Computed values

Task: estimate the PBEsol on r²SCAN geometries result for an extra Zr atom in amorphous TiN (relaxed from the largest voids, mean over sites) (remark: the same calculation in r2SCAN missed its lab check; a learned potential made the glass; an estimate, as the glass settled further at some sites; single hops understate the barrier to diffusion).
Answer: solution energy at the easiest hop's saddle (against bulk Zr) 0.21 eV